Computed values

According to r2SCAN, triclinic NbBiO4 (space group No. 2) has a κ_lat along the a axis at room temperature from the phonon Boltzmann equation in r2SCAN of 2.01 W/(m·K), a lattice thermal conductivity along the b axis at room temperature (BTE, r2SCAN) of 1.91 W/(m·K), a κph ∥ c (300 K, BTE, r2SCAN) of 1.72 W/(m·K), a phonon MFP at 50% of cumulative κL at room temperature from the Boltzmann transport equation with r2SCAN of 12.9 nm, a directionally averaged lattice thermal conductivity κl at room temperature for a monoisotopic composition (Peierls–Boltzmann equation, r2SCAN) of 1.87 W/(m·K) and a four-phonon scattering fraction for heat-carrying modes at room temperature from the Boltzmann transport equation with r2SCAN of 12.5 %.
According to HSE06, orthorhombic ZrLa2O5 (space group No. 62) has an ion-clamped dielectric constant of 3.76, a lowest zone-centre optical mode frequency of 61 1/cm and a frequency of the highest optical mode at the Γ point (LO–TO splitting included) of 769 1/cm.
At the r2SCAN level, the (101) surface of SrPd2Au4 (space group I4/mmm) shows a workfunction of 3.32 eV.
According to PBEsol, a (01-12) slab of rhombohedral IrNi3Y2 (space group No. 166) (non-spin-polarized) has a workfunction of 3.55 eV.
At the the Boltzmann equation for a metal (on r2SCAN's electron-phonon coupling, with PBEsol's spin-orbit correction) level, HfZrC (space group C2/m) shows an electron λ_mfp (300 K, r2SCAN, any SOC correction applied) of 5.1 nm, an intrinsic (phonon-limited) resistivity ρe-ph at room temperature (r²SCAN plus SOC correction, if any) of 32.41 micro-ohm cm, a r2SCAN resistivity of a square wire of width 8 nm at room temperature, including any spin-orbit correction of 42.5 micro-ohm cm, a r2SCAN Drude scattering time τ of electrons at room temperature, including any SOC correction of 10.2 fs, an electrical resistivity anisotropy ratio (max/min) of 1.96 and a ρph(300 K) along the most conductive axis of 26.77 micro-ohm cm.
According to r2SCAN, for one domain at 0 K, orthorhombic NbCa3O6 (space group No. 36) has a magnitude of the longitudinal piezoelectric coefficient d33 along c of 0.3 pC/N.
At the r2SCAN+U level, orthorhombic Rh2Mn2MgO8 (space group No. 44) shows a crystal density of 5.31 g/cm3 and an energy relative to competing phases of 42 meV per atom.
According to HSE06, trigonal TaGa3Ca3Si2O14 (space group No. 150) has a theoretical band-gap energy of 5.88 eV.
According to r2SCAN+rVV10, a (001) slab of stannite-type SnMgCu2S4 (remark: may be polar) has a surface energy per unit area of 1.25 J m⁻².
According to r2SCAN, tetragonal Al6RhLa (space group No. 123) has a volume of 19.2 Å3/atom.
At the r2SCAN level, hexagonal Al3Hf5C (space group No. 193) shows a B0 of 125 GPa.
According to Eliashberg theory (on r2SCAN's linear response, with PBEsol's spin-orbit correction), Hf3SiC2 (space group P63/mmc) has a Sommerfeld constant from r2SCAN with any spin-orbit coupling correction included of 5.45 mJ/(mol K²), an anisotropic Eliashberg Tc with the r2SCAN functional (incl. SOC correction, if any) of 1.0 K, a λ of 0.43, an isotropic Eliashberg Tc (r2SCAN, SOC-corrected where applicable) of 0.7 K, a clean-limit London penetration depth (r2SCAN, with any spin-orbit correction) of 52 nm and a r2SCAN superconducting coherence length in the clean limit, including any spin-orbit correction of 949 nm.
At the HSE06 level, orthorhombic TiIn2O5 (space group No. 62) shows a volume of 11.8 Å3/atom.
According to HSE06, cubic Zn3CdS4 (space group No. 215) has a formation energy of -0.91 eV atom⁻¹.
According to r2SCAN, huntite-type NdGa3B4O12 has a κ_lat along the a axis at room temperature from the phonon Boltzmann equation in r2SCAN of 4.85 W/(m·K), a lattice thermal conductivity along the b axis at room temperature (BTE, r2SCAN) of 4.85 W/(m·K), a κph ∥ c (300 K, BTE, r2SCAN) of 5.51 W/(m·K), a phonon MFP at 50% of cumulative κL at room temperature from the Boltzmann transport equation with r2SCAN of 14.0 nm, a directionally averaged lattice thermal conductivity κl at room temperature for a monoisotopic composition (Peierls–Boltzmann equation, r2SCAN) of 5.15 W/(m·K) and a four-phonon scattering fraction for heat-carrying modes at room temperature from the Boltzmann transport equation with r2SCAN of 17.7 %.
At the r2SCAN+rVV10 level, tetragonal HgGe2Bi2 (space group No. 139) shows a volume of 29.5 Å3/atom.